Crystal & Functional & Remark & Result \\
\hline
P63/mmc MoS2(0001) on Fm-3m ZrO2(111) & r2SCAN+rVV10 with HSE06 band edges & - & valence-band edge of the film above that of the substrate 2.23 eV; conduction-band edge of the film above that of the substrate -1.32 eV \\
rhombohedral CaPdF$_{6}$(01$\bar{1}$2)/trirutile Bi$_{2}$MgO$_{6}$(101) heterostructure & r2SCAN+rVV10 with HSE06 band edges & - & valence-band edge of the film above that of the substrate -2.05 eV; conduction-band edge of the film above that of the substrate 1.32 eV \\
MnTi on amorphous Al2O3 & DFT (r2SCAN) & a learned potential made the glass & vacuum work function of the separated metal slab 3.412 eV; work per unit area to separate the interface without relaxation 3.141 J/m^2 \\
Pm-3m CoGa(110) on P63mc CdSe(11-20) & r2SCAN+rVV10 with HSE06 band edges & this method failed a lab check: a barrier's change between two metals on one substrate & Schottky barrier height for electrons -0.14 eV; Schottky barrier height for holes 1.60 eV \\
AuZn/4H-SiC(000$\bar{1}$) interface & DFT (r2SCAN) & - & interfacial energy 1.58 J/m^2 \\
antifluorite Ir$_{2}$P(100)/cubic TaC(100) stack & r2SCAN+rVV10 & - & ideal work of separation 4.16 J/m^2; shortest interatomic distance across the interface 2.18 Å; junction contact potential 1.56 eV \\
VSi$_{2}$/AlP(001) interface & DFT (r2SCAN) & - & interfacial energy 1.84 J/m^2 \\
amorphous HfO$_{2}$ with a Ta$_{3}$Ru overlayer & DFT (r2SCAN) & a learned potential made the glass & vacuum work function of the separated metal slab 4.107 eV; work per unit area to separate the interface without relaxation 3.149 J/m^2 \\